{"compound": "Nb3SeI4Br3", "space_group": "P3m1", "method": "HSE", "theoretical least direct gap [eV]": 1.49, "theoretical band gap with spin-orbit coupling [eV]": 1.38, "theoretical least direct gap with spin-orbit coupling [eV]": 1.38}
{"compound": "ScPuO3", "space_group": "Pnma", "method": "HSE", "theoretical least direct gap [eV]": 2.96}
{"compound": "Ba4NpS6", "space_group": "#167", "method": "HSE", "theoretical least direct gap [eV]": 2.62}
{"compound": "HfTiO4", "space_group": "#18", "method": "HSE", "theoretical least direct gap [eV]": 4.34, "theoretical band gap with spin-orbit coupling [eV]": 4.34, "theoretical least direct gap with spin-orbit coupling [eV]": 4.34, "measured": "HfTiO4 (orthorhombic, Pbcn): optical gap 3.42 eV (film, as deposited, indirect allowed transition, XPS Hf:Ti 0.48:0.52, optical absorption)"}
{"compound": "Rb2WBr6", "space_group": "#12", "method": "HSE", "theoretical least direct gap [eV]": 1.33}
{"compound": "Li3LuI6", "space_group": "#5", "method": "HSE", "theoretical least direct gap [eV]": 4.40, "theoretical band gap with spin-orbit coupling [eV]": 3.95, "theoretical least direct gap with spin-orbit coupling [eV]": 4.24}
{"compound": "Na5AlO4", "space_group": "#61", "method": "r²SCAN", "theoretical least direct gap [eV]": 3.24}
{"compound": "CsNb6I11", "space_group": "P6322", "method": "HSE", "theoretical least direct gap [eV]": 1.24}